Calculated properties

formula & system & theory & remark & C_Q (e²qQ/h) of ¹⁷O [MHz] & asymmetry parameter η of the electric field gradient tensor \\
\hline
low-density a-InGaZnO$_4$ (ρ = 5.24 g/cm³) & O atom (of a hydroxyl; neighbours Zn at 2.03 Å (which has 4 O), Zn at 2.08 Å (4 O), Zn at 2.10 Å (4 O); H at 0.966 Å; 0.97 Å from the defect) at interstitial H (charge +1; as a hydroxyl; nearest metals Zn at 2.7 Å, Zn at 2.7 Å, Zn at 2.7 Å, Zn at 3.5 Å and In at 3.8 Å) & HSE06 on r²SCAN geometries & such values missed their lab check; a learned potential made the glass & -6.44 & 0.20 \\
a-Ga$_2$O$_3$ & O atom (bonded to 4 Ga; 3.18 Å from the defect) at interstitial H (charge -1; as H on metal; nearest metals Ga at 1.6 Å, Ga at 2.8 Å, Ga at 2.9 Å, Ga at 3.0 Å and Ga at 3.2 Å) & r2SCAN & such values missed their lab check; a learned potential made the glass; usually not the lowest form at this charge & -2.45 & 0.85 \\